| crystal | space group | case | theory | remark | result |
|---|---|---|---|---|---|
| monoclinic Sr$_{2}$CaPbSe$_{4}$ | P2/m | - | PBEsol | - | E$_{f}$ -1.66 eV atom⁻¹ |
| orthorhombic BaMg$_{2}$S$_{3}$ | Immm | - | PBEsol | - | E$_{f}$ -1.69 eV atom⁻¹ |
| ZrCr5MoP4 | Amm2 | - | AM05 | doubtful: it includes the strain energy of another functional's geometry | formation energy referenced to the P$\bar{6}$m2 phases of ZrCr$_{6}$P$_{4}$ and ZrMo$_{6}$P$_{4}$ -2.829 meV atom⁻¹ |
| hexagonal Ca$_{3}$IrAl$_{3}$Si$_{2}$ | P$\bar{6}$2m | (10$\bar{1}$0) face, 11.8 Å thick film | HISS+SOC | - | DOS near E$_{F}$ (about ±0.2 eV) 0.416 states/eV per atom |
| tetragonal ZrTa$_{2}$C$_{3}$ | I4/mmm | - | r2SCAN+rVV10 | doubtful: it includes the strain energy of another functional's geometry | E$_{f}$ -0.85 eV atom⁻¹ |
| monoclinic TiPt$_{4}$Pd$_{3}$Si$_{8}$ | Pm | Co$_{Pt}$ (site 3 of 4), substituted fraction x = 1/8 | HSE06 | - | DOS near E$_{F}$ (about ±0.4 eV) 0.268 states/eV per atom |
| tetragonal Hf$_{2}$MoPd | P4/mmm | (110) face, 7.0 Å thick film | vdW-DF-cx | - | work function Φ 3.95 eV |
| tetragonal YSc$_{4}$Pd$_{5}$ | P4/mmm | (110) face, 7.0 Å thick film | r2SCAN | - | calculated band gap 0.00 eV |
| HfMo3Se2Te6 | P3m1 | Sb substituting for Te (site 6 of 6), 1 in 24 | rVV10 | - | DOS near E$_{F}$ (about ±0.4 eV) 0.290 states/eV per atom |
| monoclinic BaAu$_{2}$Al$_{3}$ | C2/m | (110) face, 12.5 Å thick film | PBEsol | - | work function Φ 3.44 eV |
| CdCN2 | R-3m | Zn substituting for Cd, 1 in 8 | PBEsol | - | energy of substitution -0.18 eV |
| orthorhombic Fe$_{3}$RuZn$_{12}$ | Amm2 | - | PBEsol | not the ground state | calculated band gap 0.00 eV |
| CaPdGa11 | P-1 | - | WC | - | DOS near E$_{F}$ (about ±0.4 eV) 0.357 states/eV per atom |
| Ni2AuZn | P4/mmm | Cu substituting for Zn, 1 in 8 | r2SCAN | doubtful | energy of substitution 0.79 eV |
| TiAl6 | C2/m | (100) surface, 4.7 Å film | HSEsol | doubtful: it includes the strain energy of another functional's geometry | surface energy per unit area 1.06 J/m2 |
| hexagonal CaSb | P$\bar{6}$2m | Bi$_{Sb}$ (site 2 of 2), substituted fraction x = 1/18 | HSE06 | - | energy of substitution 0.29 eV |
| monoclinic MgAl$_{4}$O$_{7}$ | C2/c | neutral v$_{Mg}$, 48-atom supercell, elemental reference states | r2SCAN+D3(BJ)-ATM | doubtful: it includes the strain energy of another functional's geometry | formation enthalpy 10.65 eV |
| monoclinic Sr$_{5}$Ca$_{2}$ | C2/m | neutral v$_{Ca}$, supercell size: 28 atoms, chemical potential limit: Ca-rich | MACE-MPA-0 (machine-learned potential) | - | formation enthalpy 0.89 eV |
| rhombohedral IrRh$_{2}$Ni$_{2}$Al$_{5}$ | R3m | (11$\bar{2}$0) face, 6.2 Å thick film | HSE12s | doubtful | DOS near E$_{F}$ (about ±0.2 eV) 0.375 states/eV per atom |
| α-NbPd$_{3}$ | - | - | SCAN | - | DOS near E$_{F}$ (about ±0.4 eV) 0.463 states/eV per atom |
| monoclinic Y$_{2}$Nb$_{16}$C$_{9}$ | C2/m | two dopants in close proximity | r2SCAN+SOC | - | DOS near E$_{F}$ (about ±0.4 eV) 0.507 states/eV per atom |
| tetragonal K$_{2}$CdSnS$_{4}$ | I$\bar{4}$2m | (001) face, 10.1 Å thick film | PBEsol | - | electron affinity (EA) 5.47 eV |
| triclinic Mg$_{2}$CuAs$_{2}$O$_{8}$ | P$\bar{1}$ | neutral v$_{O}$ (site 4 of 4), 26-atom simulation cell | r2SCAN | - | displacement d$_{max}$ of the most displaced host atom 0.323 Å |
| Cu10Sn5Te13I2 | P1 | far pair | PET-MAD-S 1.6 (machine-learned potential) | - | defect pairing energy (negative when pairing is favourable) -0.029 eV |